Simulation summary

r2SCAN run on HfO2 (space group Pca21), Al on Hf's site next to Sr on Hf's site (remark: the host may rearrange around Al_Hf–Sr_Hf(+3); the host may rearrange around Al_Hf(+1); the host may rearrange around Sr_Hf(+2)) finished: binding energy of the complex (positive means attraction) for Al_Hf^{•} + Sr_Hf^{••} → (Al_Hf-Sr_Hf)^{•••} = 0.64 eV